Relaxed structures from a DFT study of Mg on Hf's site next to Ti on Hf's site in HfZrO4 (Pc)

They can include metastable forms and reference structures, such as a clean host or a free molecule. Learned potentials proposed many of the starting structures, and made any amorphous part.

A periodic cell (Hf22MgO96TiZr24, charge -3, net moment 1 μB), relaxed in DD-r2SCAN (20.5% exact exchange):
144
Lattice="-5.2573 -10.0683 5.0593 -5.2122 5.0342 -10.1186 5.2723 -5.0342 -10.1186" pbc="T T T"
Zr -0.094 -1.169 -17.696
O -1.371 -4.848 -16.429
O -1.378 0.18 -16.439
O -0.692 -2.174 -15.886
Hf -2.399 -6.215 -15.16
Hf 0.226 -3.839 -15.174
Hf -2.417 -1.168 -15.181
O -3.782 -5.218 -13.91
O -1.172 -4.846 -13.909
O -3.789 -0.198 -13.906
O -1.179 0.192 -13.932
O -4.515 -7.906 -13.359
O -4.509 -2.875 -13.359
O -1.891 -2.163 -13.376
O -1.895 -7.194 -13.337
O 0.719 -2.895 -13.341
Zr 2.527 -3.862 -12.68
Zr -0.106 -1.169 -12.674
Zr -2.731 -8.927 -12.614
Zr -5.363 -6.221 -12.63
Zr -0.119 -6.207 -12.641
Zr -2.735 -3.852 -12.642
Zr -2.748 1.191 -12.647
O -4.034 -10.204 -11.417
O -3.978 -5.217 -11.372
O 1.264 -5.216 -11.375
O -1.361 -4.838 -11.368
O 3.885 -4.837 -11.381
O -3.99 -0.183 -11.366
O -1.363 0.186 -11.396
O -1.37 -9.872 -11.347
O -3.304 -7.87 -10.818
O -5.933 -7.214 -10.829
O -0.676 -7.202 -10.812
O 1.954 -2.858 -10.807
O -3.3 -2.845 -10.831
O -5.909 -2.17 -10.813
O -0.676 -2.178 -10.838
O -3.306 2.182 -10.834
Hf -5.03 -8.914 -10.127
Hf 0.173 -8.92 -10.119
Hf -2.411 -6.202 -10.11
Hf 2.831 -6.207 -10.123
Hf -5.036 -3.861 -10.115
Hf 0.215 -3.846 -10.11
Hf -2.405 -1.155 -10.104
Hf -5.038 1.183 -10.109
Ti -2.333 -11.3 -10.047
O -3.827 -10.274 -8.872
O -3.795 -5.211 -8.856
O 1.444 -5.224 -8.854
O -1.17 -4.853 -8.853
O -6.423 -4.847 -8.864
O 4.065 -4.844 -8.859
O -1.157 0.182 -8.884
O -1.182 -9.863 -8.834
O -3.789 -0.178 -8.838
O -6.42 0.196 -8.849
O -1.928 -12.194 -8.274
O -4.525 -7.905 -8.318
O 0.703 -7.913 -8.294
O -7.152 -7.197 -8.303
O -1.913 -7.197 -8.305
O 3.316 -7.193 -8.304
O -4.532 -2.869 -8.304
O 0.709 -2.871 -8.293
O -7.145 -2.16 -8.308
O -1.903 -2.188 -8.336
O -4.551 2.171 -8.312
Zr -0.142 -11.259 -7.586
Zr -2.76 -8.933 -7.629
Zr 2.481 -8.894 -7.587
Zr -5.384 -6.216 -7.595
Zr -0.144 -6.224 -7.582
Zr -8.036 -3.857 -7.604
Zr -2.753 -3.844 -7.572
Zr 2.474 -3.85 -7.578
Zr -5.38 -1.172 -7.58
Zr -0.129 -1.136 -7.547
Zr -2.748 1.21 -7.518
O -1.475 0.064 -6.393
O -3.998 -10.264 -6.33
O 1.236 -10.261 -6.308
O -1.391 -9.87 -6.3
O -9.251 -5.224 -6.311
O -4.018 -5.23 -6.315
O 1.224 -5.23 -6.312
O -1.4 -4.866 -6.308
O -6.623 -4.842 -6.318
O -4.052 -0.181 -6.298
O -3.317 -7.889 -5.796
O 1.913 -7.891 -5.764
O -5.946 -7.222 -5.8
O -0.692 -7.217 -5.755
O -3.332 -2.854 -5.775
O -5.939 -2.182 -5.751
O -0.706 -2.217 -5.762
O -3.355 2.194 -5.768
O -0.691 -12.235 -5.731
O -8.541 -2.872 -5.722
O 1.931 -2.883 -5.739
Hf 0.198 -13.927 -5.054
Hf -5.047 -8.897 -5.073
Hf 0.176 -8.911 -5.051
Hf -7.669 -6.198 -5.066
Hf -2.432 -1.155 -5.056
Hf -2.432 -11.233 -5.048
Hf -2.449 -6.223 -5.043
Hf -5.06 -3.885 -5.039
Hf 0.182 -3.868 -5.046
O -3.818 -10.245 -3.817
O -1.187 -9.896 -3.787
O -9.055 -5.226 -3.808
O -3.787 -5.193 -3.805
O -6.439 -4.863 -3.781
O -1.184 -4.856 -3.789
O -3.835 -0.197 -3.796
O -1.233 0.194 -3.818
O -4.531 -7.89 -3.302
O -7.177 -7.22 -3.304
O -1.931 -12.228 -3.23
O -1.91 -7.206 -3.245
O -4.549 -2.866 -3.239
O 0.69 -2.875 -3.243
O -1.919 -2.172 -3.245
Zr -0.153 -1.125 -2.581
Zr -2.821 -8.888 -2.475
Zr -0.154 -6.217 -2.517
Zr -2.774 -3.857 -2.519
Zr -5.443 -6.293 -2.417
O -3.965 -10.317 -1.282
O -4.025 -5.206 -1.254
O -1.404 -4.854 -1.253
O -1.373 -9.861 -1.248
O -6.028 -7.258 -0.772
O -3.335 -7.851 -0.75
O -3.345 -2.848 -0.7
O -0.718 -2.178 -0.711
Hf -2.484 -11.208 -0.01
Hf -2.469 -6.228 -0.004
Mg -5.057 -8.825 0.101
O -3.823 -10.28 1.287
O -3.835 -5.221 1.258
O -4.545 -7.891 1.925

A periodic cell (Hf22MgO96TiZr24), relaxed in r2SCAN:
144
Lattice="-5.2808 -10.1022 5.078 -5.2348 5.0511 -10.1561 5.2962 -5.0511 -10.1561" pbc="T T T"
Zr -0.104 -1.222 -17.703
O -1.36 0.241 -16.481
O -1.495 -4.997 -16.349
O -0.715 -2.149 -15.972
Mg 0.247 -3.827 -15.456
Ti -2.447 -6.334 -15.298
Hf -2.401 -1.163 -15.252
O -3.491 -5.125 -14.073
O -3.826 -0.169 -13.977
O -1.181 0.246 -13.966
O -0.66 -4.199 -13.677
O -4.475 -7.862 -13.457
O -1.833 -7.011 -13.544
O -4.531 -2.891 -13.391
O -1.982 -2.016 -13.357
O 0.371 -3.194 -13.273
Zr -2.709 -8.846 -12.713
Zr -0.025 -6.237 -12.679
Zr 2.536 -3.964 -12.678
Zr -0.192 -1.121 -12.66
Zr -2.774 1.191 -12.708
Zr -5.362 -6.239 -12.649
Zr -2.709 -3.772 -12.639
O -3.989 -10.214 -11.438
O -1.382 -9.901 -11.424
O -4.014 -5.194 -11.444
O 1.258 -5.245 -11.358
O -1.386 -4.889 -11.402
O 3.869 -4.89 -11.395
O -4.006 -0.179 -11.413
O -1.373 0.199 -11.418
O -3.333 -7.855 -10.918
O -0.697 -7.273 -10.917
O -5.957 -7.227 -10.871
O 1.902 -2.832 -10.927
O -5.96 -2.191 -10.872
O -0.734 -2.194 -10.872
O -3.337 2.217 -10.893
O -3.335 -2.84 -10.828
Hf -2.459 -11.29 -10.191
Hf -5.064 -8.921 -10.168
Hf -2.418 -6.215 -10.15
Hf 0.199 -3.863 -10.153
Hf 0.204 -8.944 -10.149
Hf 2.841 -6.266 -10.111
Hf -5.072 -3.861 -10.143
Hf -2.439 -1.147 -10.128
Hf -5.063 1.166 -10.138
O -3.876 -10.358 -8.887
O -1.21 -9.932 -8.886
O -3.811 -5.233 -8.902
O 1.461 -5.229 -8.873
O -6.444 -4.86 -8.881
O -1.168 -4.867 -8.879
O 4.114 -4.877 -8.87
O -3.813 -0.166 -8.89
O -1.161 0.182 -8.889
O -6.436 0.193 -8.813
O -2.058 -12.317 -8.362
O -4.537 -7.935 -8.361
O 0.719 -7.939 -8.354
O -1.911 -7.241 -8.354
O 0.727 -2.852 -8.372
O -7.192 -2.186 -8.351
O -4.535 2.2 -8.379
O -7.183 -7.21 -8.339
O 3.34 -7.246 -8.329
O -4.564 -2.876 -8.314
O -1.923 -2.163 -8.33
Zr -0.173 -11.295 -7.612
Zr 2.496 -8.959 -7.552
Zr -2.779 -8.939 -7.614
Zr -0.124 -6.254 -7.605
Zr -5.401 -6.242 -7.614
Zr -8.023 -3.871 -7.63
Zr -2.769 -3.863 -7.609
Zr 2.497 -3.865 -7.61
Zr -0.13 -1.176 -7.602
Zr -2.787 1.193 -7.584
Zr -5.403 -1.186 -7.529
O 1.159 -10.295 -6.353
O -4.058 -10.277 -6.324
O -1.437 -9.935 -6.322
O -9.307 -5.183 -6.32
O -4.028 -5.244 -6.344
O 1.237 -5.225 -6.336
O -6.675 -4.867 -6.331
O -1.397 -4.872 -6.331
O -3.995 -0.221 -6.346
O -1.378 0.213 -6.325
O -3.363 2.253 -5.867
O -0.731 -12.335 -5.818
O -3.339 -7.904 -5.803
O 1.908 -7.878 -5.809
O -0.701 -7.261 -5.79
O -5.965 -7.235 -5.786
O -3.344 -2.87 -5.779
O -8.593 -2.766 -5.788
O 1.916 -2.844 -5.801
O -6.017 -2.224 -5.768
O -0.712 -2.195 -5.812
Hf -2.446 -11.296 -5.072
Hf -5.067 -8.906 -5.053
Hf 0.234 -8.931 -5.062
Hf -7.718 -6.222 -5.062
Hf -2.439 -6.233 -5.081
Hf -5.07 -3.886 -5.081
Hf 0.175 -3.877 -5.081
Hf -2.458 -1.16 -5.09
Hf 0.172 -13.986 -5.045
O -3.781 -10.268 -3.802
O -1.098 -9.961 -3.799
O -3.828 -5.258 -3.813
O -9.043 -5.171 -3.804
O -1.199 -4.871 -3.803
O -6.455 -4.82 -3.802
O -1.169 0.168 -3.801
O -3.743 -0.291 -3.734
O -1.909 -12.293 -3.274
O -7.179 -7.213 -3.276
O -1.92 -7.234 -3.273
O -4.563 -2.911 -3.25
O 0.71 -2.867 -3.284
O -1.899 -2.207 -3.266
O -4.556 -7.929 -3.243
Zr -2.765 -8.908 -2.516
Zr -5.417 -6.222 -2.533
Zr -0.143 -6.231 -2.535
Zr -2.773 -3.878 -2.537
Zr -0.147 -1.199 -2.522
O -4.04 -10.284 -1.248
O -1.416 -9.911 -1.242
O -4.037 -5.244 -1.25
O -1.404 -4.861 -1.227
O -3.351 -7.906 -0.699
O -5.982 -7.225 -0.693
O -3.365 -2.857 -0.723
O -0.72 -2.199 -0.707
Hf -2.474 -11.273 0.006
Hf -5.098 -8.92 0.004
Hf -2.458 -6.225 0.025
O -3.834 -10.284 1.275
O -3.85 -5.246 1.275
O -4.609 -7.936 1.831

A periodic cell (Hf22MgO96TiZr24, charge -2), relaxed in r2SCAN:
144
Lattice="-5.2808 -10.1022 5.078 -5.2348 5.0511 -10.1561 5.2962 -5.0511 -10.1561" pbc="T T T"
Zr -0.116 -1.227 -17.698
O -1.465 -4.976 -16.562
O -1.399 0.206 -16.474
O -0.699 -2.194 -15.961
Hf -2.415 -6.217 -15.222
Hf -2.379 -1.212 -15.235
Mg 0.23 -3.809 -15.113
O -3.824 -5.247 -13.969
O -1.206 -4.857 -13.984
O -3.797 -0.186 -13.972
O -1.148 0.181 -13.965
O -4.54 -7.922 -13.43
O -1.905 -7.231 -13.406
O -4.535 -2.885 -13.418
O -1.916 -2.15 -13.385
O 0.738 -2.896 -13.278
Zr -2.759 -8.942 -12.66
Zr -5.377 -6.237 -12.683
Zr -0.129 -6.188 -12.744
Zr -2.732 -3.887 -12.722
Zr 2.485 -3.87 -12.702
Zr -0.098 -1.208 -12.7
Zr -2.743 1.167 -12.702
O -4.079 -10.207 -11.461
O -1.451 -9.99 -11.356
O -4.003 -5.226 -11.411
O 1.251 -5.25 -11.398
O -1.365 -4.854 -11.414
O 3.886 -4.871 -11.41
O -4.006 -0.191 -11.419
O -1.374 0.197 -11.404
O -3.333 -7.882 -10.859
O -0.7 -7.259 -10.879
O -5.952 -7.238 -10.861
O -5.948 -2.194 -10.883
O -3.315 2.192 -10.88
O -3.307 -2.861 -10.849
O 1.964 -2.88 -10.815
O -0.676 -2.172 -10.827
Hf -5.058 -8.942 -10.162
Hf -2.418 -6.222 -10.159
Hf 2.837 -6.228 -10.151
Hf 0.209 -3.875 -10.157
Hf -2.424 -1.171 -10.152
Hf -5.055 1.174 -10.161
Ti -2.391 -11.37 -10.12
Hf 0.182 -8.929 -10.144
Hf -5.051 -3.859 -10.141
O -3.755 -10.335 -8.958
O -1.158 -9.899 -8.859
O -3.809 -5.243 -8.881
O 1.449 -5.24 -8.884
O -6.431 -4.876 -8.88
O -1.179 -4.856 -8.888
O 4.088 -4.872 -8.873
O -3.806 -0.177 -8.894
O -6.425 0.189 -8.903
O -1.181 0.193 -8.876
O -1.927 -12.261 -8.411
O 3.331 -7.232 -8.352
O -7.17 -2.19 -8.366
O -4.537 2.179 -8.362
O -4.547 -7.964 -8.325
O 0.699 -7.93 -8.34
O -7.178 -7.227 -8.34
O -1.927 -7.218 -8.339
O -4.555 -2.869 -8.325
O 0.704 -2.883 -8.322
O -1.927 -2.156 -8.321
Zr -2.756 -8.955 -7.654
Zr -0.139 -11.281 -7.624
Zr 2.506 -8.931 -7.599
Zr -5.392 -6.25 -7.61
Zr -0.137 -6.234 -7.614
Zr -8.023 -3.857 -7.604
Zr -2.78 -3.855 -7.607
Zr 2.498 -3.877 -7.613
Zr -0.141 -1.182 -7.604
Zr -2.79 1.186 -7.591
Zr -5.383 -1.129 -7.549
O -4.017 -10.297 -6.352
O 1.185 -10.283 -6.33
O -1.412 -9.921 -6.326
O -9.296 -5.248 -6.338
O -4.03 -5.238 -6.328
O 1.226 -5.235 -6.336
O -6.66 -4.873 -6.32
O -1.404 -4.859 -6.334
O -3.992 -0.135 -6.327
O -1.383 0.228 -6.32
O -0.72 -12.31 -5.807
O -3.338 -7.916 -5.785
O 1.907 -7.921 -5.781
O -5.96 -7.245 -5.788
O -0.713 -7.239 -5.788
O -8.611 -2.86 -5.802
O -3.342 -2.852 -5.78
O 1.922 -2.848 -5.785
O -5.966 -2.212 -5.771
O -0.713 -2.176 -5.784
O -3.257 2.4 -5.793
Hf 0.189 -13.995 -5.07
Hf -2.442 -11.286 -5.068
Hf -5.075 -8.933 -5.081
Hf 0.17 -8.929 -5.077
Hf -7.713 -6.232 -5.065
Hf -2.454 -6.229 -5.079
Hf -5.078 -3.881 -5.055
Hf 0.184 -3.869 -5.08
Hf -2.484 -1.131 -5.078
O -3.833 -10.292 -3.815
O -1.204 -9.916 -3.801
O -9.071 -5.227 -3.825
O -3.824 -5.247 -3.8
O -6.45 -4.865 -3.777
O -1.193 -4.864 -3.816
O -3.813 -0.212 -3.771
O -1.196 0.191 -3.81
O -7.186 -7.234 -3.273
O -1.932 -7.224 -3.266
O -4.569 -2.882 -3.254
O 0.703 -2.881 -3.263
O -1.932 -2.175 -3.261
O -1.937 -12.265 -3.245
O -4.571 -7.937 -3.249
Zr -2.785 -8.919 -2.535
Zr -5.438 -6.245 -2.497
Zr -0.144 -6.232 -2.55
Zr -2.793 -3.856 -2.529
Zr -0.158 -1.184 -2.539
O -4.036 -10.285 -1.256
O -1.408 -4.869 -1.265
O -1.408 -9.906 -1.247
O -4.06 -5.226 -1.249
O -3.355 -7.899 -0.717
O -5.97 -7.214 -0.651
O -3.35 -2.866 -0.698
O -0.722 -2.201 -0.721
Hf -2.452 -11.275 0.004
Hf -5.089 -8.923 0.012
Hf -2.444 -6.224 0.01
O -3.835 -10.285 1.267
O -3.83 -5.247 1.274
O -4.583 -7.938 1.824

A periodic cell (Hf22MgO96TiZr24, charge -3, net moment 1 μB), relaxed in r2SCAN:
144
Lattice="-5.2808 -10.1022 5.078 -5.2348 5.0511 -10.1561 5.2962 -5.0511 -10.1561" pbc="T T T"
Zr -0.093 -1.171 -17.765
O -1.379 -4.864 -16.485
O -1.388 0.181 -16.497
O -0.693 -2.183 -15.942
Hf -2.407 -6.236 -15.218
Hf 0.229 -3.849 -15.231
Hf -2.426 -1.172 -15.24
O -3.792 -5.237 -13.961
O -1.171 -4.86 -13.96
O -3.8 -0.201 -13.956
O -1.18 0.196 -13.983
O -4.537 -7.933 -13.411
O -1.907 -7.217 -13.387
O -4.532 -2.887 -13.41
O 0.722 -2.906 -13.39
O -1.901 -2.169 -13.427
Zr -2.741 -8.958 -12.661
Zr -5.383 -6.242 -12.679
Zr -0.119 -6.229 -12.69
Zr -2.745 -3.865 -12.69
Zr 2.539 -3.879 -12.729
Zr -0.106 -1.172 -12.724
Zr -2.76 1.196 -12.696
O -4.057 -10.235 -11.458
O -1.383 -9.913 -11.378
O -3.999 -5.235 -11.41
O 1.267 -5.233 -11.414
O -1.37 -4.855 -11.406
O 3.899 -4.854 -11.421
O -4.011 -0.183 -11.403
O -1.373 0.187 -11.434
O -3.32 -7.893 -10.855
O -5.96 -7.241 -10.868
O -0.681 -7.232 -10.851
O -3.315 -2.85 -10.869
O -5.936 -2.181 -10.851
O -0.679 -2.188 -10.876
O -3.321 2.194 -10.873
O 1.963 -2.864 -10.848
Hf 0.176 -8.95 -10.158
Hf -5.052 -8.943 -10.167
Hf 2.845 -6.229 -10.162
Hf -5.057 -3.874 -10.155
Hf 0.218 -3.857 -10.151
Ti -2.33 -11.342 -10.081
Hf -2.42 -6.223 -10.148
Hf -2.415 -1.158 -10.142
Hf -5.058 1.188 -10.146
O -3.841 -10.314 -8.907
O -1.182 -9.885 -8.86
O -3.807 -5.23 -8.889
O 1.455 -5.243 -8.886
O -6.447 -4.86 -8.896
O -1.169 -4.866 -8.886
O 4.088 -4.857 -8.892
O -3.799 -0.18 -8.868
O -6.442 0.2 -8.881
O -1.156 0.185 -8.915
O -1.914 -2.194 -8.367
O -1.935 -12.235 -8.316
O -4.548 -7.933 -8.35
O 0.704 -7.94 -8.326
O -7.187 -7.219 -8.335
O -1.926 -7.217 -8.335
O 3.328 -7.215 -8.335
O -4.556 -2.88 -8.336
O 0.709 -2.881 -8.325
O -7.18 -2.165 -8.341
O -4.573 2.177 -8.341
Zr -2.772 -8.965 -7.661
Zr -0.14 -11.295 -7.617
Zr 2.494 -8.923 -7.618
Zr -5.406 -6.237 -7.626
Zr -0.144 -6.245 -7.613
Zr -8.07 -3.868 -7.633
Zr -2.764 -3.857 -7.603
Zr 2.486 -3.863 -7.609
Zr -5.401 -1.174 -7.61
Zr -0.127 -1.139 -7.577
Zr -2.756 1.218 -7.545
O -4.018 -10.299 -6.351
O -1.483 0.061 -6.413
O 1.239 -10.295 -6.328
O -1.4 -9.904 -6.318
O -9.296 -5.242 -6.332
O -4.039 -5.248 -6.336
O 1.226 -5.247 -6.332
O -6.656 -4.856 -6.336
O -1.409 -4.882 -6.328
O -4.073 -0.18 -6.316
O -0.696 -12.28 -5.754
O -3.332 -7.913 -5.815
O 1.922 -7.915 -5.784
O -5.973 -7.249 -5.82
O -0.694 -7.244 -5.775
O -3.348 -2.862 -5.795
O 1.939 -2.889 -5.759
O -5.965 -2.192 -5.77
O -0.709 -2.228 -5.78
O -3.363 2.205 -5.782
O -8.58 -2.877 -5.742
Hf 0.2 -13.973 -5.075
Hf -2.441 -11.271 -5.068
Hf -5.068 -8.927 -5.095
Hf 0.179 -8.941 -5.072
Hf -7.702 -6.218 -5.089
Hf -2.458 -6.245 -5.066
Hf -5.082 -3.899 -5.059
Hf 0.184 -3.881 -5.067
Hf -2.443 -1.162 -5.077
O -3.828 -10.283 -3.831
O -1.186 -9.927 -3.8
O -9.089 -5.245 -3.822
O -3.799 -5.214 -3.82
O -6.463 -4.876 -3.791
O -1.185 -4.869 -3.802
O -3.846 -0.201 -3.809
O -1.234 0.197 -3.834
O -4.555 -7.921 -3.316
O -7.213 -7.241 -3.321
O -1.922 -7.228 -3.258
O -4.572 -2.878 -3.252
O 0.689 -2.887 -3.255
O -1.931 -2.178 -3.256
O -1.942 -12.267 -3.243
Zr -0.153 -1.13 -2.592
Zr -2.83 -8.917 -2.489
Zr -0.153 -6.238 -2.529
Zr -2.786 -3.871 -2.531
Zr -5.466 -6.316 -2.431
O -3.989 -10.348 -1.281
O -4.048 -5.223 -1.256
O -1.415 -4.87 -1.253
O -1.383 -9.893 -1.25
O -3.353 -7.873 -0.755
O -6.059 -7.293 -0.782
O -3.361 -2.854 -0.7
O -0.722 -2.189 -0.71
Hf -2.494 -11.245 -0.013
Hf -2.479 -6.249 -0.006
Mg -5.073 -8.862 0.096
O -3.837 -10.317 1.291
O -3.847 -5.241 1.263
O -4.567 -7.918 1.928
